Within PBE, GeSiO4 in #65 is found to have a bulk modulus of 237 GPa.

SnSe2 in #205 was studied in PBE (remark: doubtful: the cell is unstable against strain in DFT), where its bulk modulus equals 35 GPa.

Within PET-OMAD-S (machine-learned potential), AlSc5N6 in #8 is found to have a bulk modulus of 166 GPa.

Ga2InAsSb2 in #119 was studied in r²SCAN, where its bulk modulus equals 55 GPa.

Within PET-OMat-S (machine-learned potential), Dy2KRbS4 in #12 is found to have a bulk modulus of 43 GPa.

Within SevenNet-0 (machine-learned potential), Sn2GeSiO8 in #12 is found to have a bulk modulus of 216 GPa.

YSc5In2N8 in R3m was studied in SevenNet-l3i5+D3(BJ) (machine-learned potential), where its bulk modulus equals 192 GPa.

SiSn in #164 was studied in PET-OMAD-S (machine-learned potential), where its bulk modulus equals 53 GPa.